Computed values

orthorhombic S3SeSnZr in Pmn21, two-dimensional (2D) nanosheet, 3 layers by HSE06+D3 => cleavage energy 0.2 J/m²
tetragonal AuCuGa2La in P4/nmm, (110)-oriented surface, 8.7 Å film by optB88-vdW (remark: doubtful) => density of states within about 0.2 eV of the Fermi level 0.536 states/eV per atom
SrMg2Rh in R3m by PBEsol => density of states within about 0.4 eV of the Fermi level 0.497 states/eV per atom
orthorhombic BaO4SnSr in Cmcm by r2SCAN-L (remark: doubtful: it includes the strain energy of another functional's geometry) => formation energy -2.5 eV per atom
Rb2AgCrCl6 in Fm-3m, neutral Ag-on-Cr antisite, 40-atom cell, from the pure elements by BEEF-vdW (remark: doubtful: it includes the strain energy of another functional's geometry) => formation energy 3.4 eV
orthorhombic Hg3SSe2 in Cmc21 by Stillinger-Weber (force field) => volume 27 Å³ per atom
Zr2N2Se in P63/mmc by HSE06 => calculated widest gap near the Fermi level 1.170 eV, calculated gap between filled and empty levels 1.170 eV
rhombohedral Cd3Mg2Se3Te2 in R3m by HISS => calculated smallest direct gap 1.547 eV, hole mass (harmonic mean over directions) 0.370 m_e